Formula, Symmetry, Case, Theory, Remark, Result
amorphous HfO₂ surface with an OH density of 6.7 nm⁻², -, "reaction O-H* + Hf(MeCp)2Me2 → O-Hf(MeCp)Me2* + MeCpH (Hf(MeCp)2Me2 = dimethylbis(methylcyclopentadienyl)hafnium) at a full inhibitor layer of (dimethylamino)trimethylsilane (bound by SiMe3(NMe2) + H* → SiC3H9* + C2H7N; 2.5 per nm²), lateral cell area 1.19 nm², under 10 Pa of gas", transition-state theory on HSE06-D3(BJ)//r2SCAN+rVV10, "not checked against measurements; from a constrained structure, not a true saddle; one patch of a glass that a learned potential made; with estimated vibrations", "log k (base 10, k in s⁻¹) for the surface reaction from the adsorbed state at 250 °C -24.7"
wurtzite AlN, P63mc, "Ni on Al's site, net spin 2 μB at charge -1 and 1 μB at charge -2", DD-r2SCAN, "such barriers missed their lab check, and real ones can be far lower", classical barrier for electron capture at charge state -1 (configuration-coordinate diagram) 0.06 eV; Marcus activation energy for electron capture by the defect in charge state -1 0.05 eV